Calculated properties

Formula  System  Functional  Remark  Initial-state part of the N 1s shift (relative to N bonded to N and C in gaseous benzotriazole, after adding the adsorbate-free surface's work function) [eV]
H/Ru(0001) (1 ML, fcc hollow)  N atom (in a molecule with no bond to the surface; bonded to N and C) of intact adsorbed benzotriazole, coverage 0.99 per nm²  r2SCAN ΔSCF on r2SCAN+rVV10 geometries  not checked against measurements  0.45